Computed values

r²SCAN+SOC run on Y₆Ga₂Al (P6̄2m, hexagonal) finished: volume = 26.9 Å³/atom
LDA run on PbZrO₃ (Pbam, orthorhombic), Ge incorporated on the Pb sublattice (8-fold site), 1/8 substitution (remark: doubtful: it includes the strain energy of another functional's geometry) finished: substitution energy = 0.24 eV
HSE06 run on YHg₃ (P6₃/mmc, hexagonal), (0001) surface plane, 9.7 Å thick film finished: work function = 3.96 eV
PBEsol+D3 run on KTlCl2 (P4/mmm), Sr substituting for K, 1 in 8 finished: substitution energy = -0.20 eV
LDA run on InAlS2 (C2/m), (110) surface, 15.2 Å film finished: computed smallest direct gap = 0.616 eV
vdW-DF-cx run on Y₂CSe (P6₃/mmc, hexagonal) finished: computed gap between filled and empty levels = 0.000 eV
BEEF-vdW run on HgZnSe2 (I-42d), Ga substituting for Zn, 1 in 8 (remark: doubtful: it includes the strain energy of another functional's geometry) finished: substitution energy = 0.48 eV
SevenNet-0 (machine-learned potential) run on Ga₆AlCN₆ (C2, monoclinic), close dopant pair finished: interaction energy of the pair (negative for attraction) = 0.135 eV
r²SCAN+SOC run on In₂AlN₂As (P3m1, trigonal), neutral In vacancy (4-fold site), 24 atoms per supercell, pure elements as reference (remark: doubtful: it includes the strain energy of another functional's geometry) finished: defect formation energy = 5.43 eV
PBEsol+DMFT run on Mn₂Rh₃Ge, (010)-cut slab, ≈13-Å-thick layer with the outermost Mn substituted by Re, indices in the ordered crystal's lattice basis finished: largest lasting moment of a d shell in the paramagnet = 3.950 μB, largest instantaneous moment of a d shell = 4.051 μB
HSE06 run on Cu₂CdSnTe₄ (I4̄2m, tetragonal), P incorporated on the Te sublattice, 1/16 substitution (remark: doubtful: it includes the strain energy of another functional's geometry) finished: substitution energy = 1.29 eV
HSE06 run on Ti₆NO₂ (P3̄1m, trigonal), (112̄0) surface plane, 5.1 Å thick film finished: computed band gap = 0.00 eV
vdW-DF-C09 run on Co₄Pt₄Ni (I4/mmm, tetragonal), (100) surface plane, 7.9 Å thick film finished: work function = 4.87 eV
HSE06 run on Rb₂SrSnTe₄ (I4̄2m, tetragonal), (001) surface plane, 11.9 Å thick film finished: computed smallest direct gap = 1.747 eV
HSE12 run on Co₃NiSi₈ (P4/mmm, tetragonal), Bi incorporated on the Si sublattice (next to 2 Co and 2 Ni), 1/32 substitution finished: density of states within about 0.4 eV of the Fermi level = 0.187 states/eV per atom
PBEsol run on NaZrS₂ (R3̄m, rhombohedral), (112̄0) surface plane, 5.4 Å thick film finished: work function = 3.60 eV
PBEsol+DMFT run on CuNi₅Te₈ (I4̄m2, tetragonal) finished: largest lasting moment of a d shell in the paramagnet = 0.113 μB, largest instantaneous moment of a d shell = 1.017 μB
MACE-MPA-0 (machine-learned potential) run on Ti₄AlSb (C2/m, monoclinic) finished: shear modulus (Hill average) = 56.13 GPa, Young's modulus (Hill average) = 145.9 GPa, Poisson's ratio (Hill average) = 0.299, longitudinal speed of sound in a polycrystal = 6.029 km/s, transverse speed of sound in a polycrystal = 3.225 km/s, elastic Debye temperature = 413.5 K
HSE06 run on K₅CuBi₂ (R3̄m, rhombohedral) finished: energy of formation = -0.38 eV/atom
r²SCAN-L run on ZnInAsSe (R3m) finished: mean electron mass = 0.05 m_e
r2SCAN run on TiAl3-type Pd3In (I4/mmm), Ca substituting for Pd (site 2 of 2), 1 in 24 finished: lattice constant a = 4.109 Å, lattice constant c = 7.729 Å, mean distance from the doped site to its 12 nearest neighbours = 2.904 Å, change in volume per atom = 2.094 %
optPBE-vdW run on ordered Zr₀.₅Ti₀.₅Te₂ (P2/m, monoclinic) finished: density of states within about 0.4 eV of the Fermi level = 0.482 states/eV per atom
PBEsol run on ScGaAlN₃ (P6₃mc, hexagonal), neutral Sc on the Ga site, 36 atoms per supercell, pure elements as reference finished: defect formation energy = -2.35 eV
MS-PBEl run on Ba₂P (Fd3̄m, cubic), (110) surface plane, 11.6 Å thick film (remark: doubtful: it includes the strain energy of another functional's geometry) finished: surface energy = 0.45 J/m2